DFT results

Task: estimate the PET-OMat-S (machine-learned potential) result for CoFe2 [No. 69] (biaxially strained by +0.75% in the (010) plane).
Answer: energy relative to the unstrained structure 1.322 meV/atom and average in-plane stress (tensile positive) 2.401 GPa

Task: estimate the PBEsol result for Sc2InAlN4 [R-3m] (-1% uniaxial strain along [0001]).
Answer: energy relative to the unstrained structure 1.357 meV/atom and uniaxial stress (tension positive) -3.824 GPa